1. clean W(110) vs. a-Si₃N₄ bearing 4.3 NH₂/nm² and 4.3 NH/nm², initial uptake of tetrakis(dimethylamido)hafnium after the inhibitor trimethylamine (100 Pa; a layer with a one-molecule gap in each cell wherever it stays), precursor pressure of 10 Pa: transition-state theory on optB88-vdW//r2SCAN+rVV10 (no better than guessing on published processes) (remark: r2SCAN+rVV10 missed its lab check on sticking probabilities; first steps on ideal surfaces, not a film's selectivity; one patch of a glass that a learned potential made; the slab has a lower form; this approach missed its lab check on selectivity) log10(R_W(110)/R_Si₃N₄) for uptake at 150 °C -11.8, log10(R_W(110)/R_Si₃N₄) for uptake at 250 °C -9.9, log10(R_W(110)/R_Si₃N₄) for uptake at 350 °C -8.3